r²SCAN+D3(BJ) predicts that Zr5SSe8Te (P3m1, No. 156) has an E_f of -1.6 eV atom⁻¹.